Simulation summary

Compound & Symmetry & System & Method & Remark & Result \\
\hline
Al₂C₅Mo₂Ru & No. 160 & - & r²SCAN & - & crystallographic density D_x 6.763 g/cm³; average nearest-neighbor distance ⟨d_NN⟩ 2.123 angstrom; cell length a 3.029 angstrom; unit cell dimension c 37.72 angstrom; average distance from the Ru site to its 6 nearest neighbors 2.148 angstrom \\
Ge₅Si₅Sn₄ & No. 160 & +2% biaxial strain in the (0001) plane & vdW-DF2 & - & cell volume per atom 29 Å3/atom \\
BiS₃Sb₃Te₃ & No. 44 & - & PBEsol & - & DOS within ~0.2 eV of E_F 0.538 states/eV per atom \\
Al₂AsBP₂ & No. 156 & - & r²SCAN+SOC & - & computed electronic band gap 1.2 eV \\
Ir₂NiPt & No. 63 & - & r²SCAN & doubtful: the average over energy may be far from the value at the Fermi level itself, and can even change the other way & DOS within ~0.2 eV of E_F 1.258 states/eV per atom \\
Ni₂O₅Sr₃ & No. 71 & - & MACE-MPA-0 (machine-learned potential) & without LO-TO splitting & highest Γ-point phonon frequency 394 1/cm \\
Al₂Mg₃O₆ & No. 160 & - & MACE-MPA-0 (machine-learned potential) & - & C44 49.06 GPa; Poisson's ratio (Voigt–Reuss–Hill average) 0.365; longitudinal wave speed c_L in a polycrystal 8.379 km s⁻¹; isotropic aggregate V_S 3.864 km s⁻¹; elastic Debye temperature θ_D 583.6 K \\
CoNiO₄Zn & No. 74 & at 5 GPa & PET-OMat-S (machine-learned potential) & - & cell volume per atom 10 Å3/atom \\